At the r2SCAN meta-GGA level, rhombohedral Zr3C (R-3m, #166) (remark: metallic, and in good metals electrons carry most of the heat) shows an electronic heat conductivity λ_e at 300 K by the Wiedemann–Franz–Lorenz law of 13 W/m·K, a bulk-to-shear modulus ratio of 2.46, a speed of sound (longitudinal) of 5.30 km s⁻¹, a S-wave velocity V_S of 2.72 km s⁻¹, a mean acoustic wave velocity of 3.05 km s⁻¹, a Θ_D of 341 K and a minimum lattice contribution to the thermal conductivity of 0.84 W/m·K.

At the r2SCAN+rVV10 level, tetragonal CsYbTe4 (P4/nbm, #125) shows an E_f of -1.04 eV per atom.

At the r2SCAN meta-GGA level, tetragonal BaSbS2F (P4/nmm, #129) shows a mean atoms-in-molecules (AIM) charge on Ba of 1.60 e, a mean atoms-in-molecules (AIM) charge on Sb of 1.25 e, a mean atoms-in-molecules (AIM) charge on S of -1.00 e and a mean atoms-in-molecules (AIM) charge on F of -0.84 e.

At the r2SCAN+rVV10 level, tetragonal Cs5AlH8 (I-4, #82) shows an E_f of -0.23 eV per atom.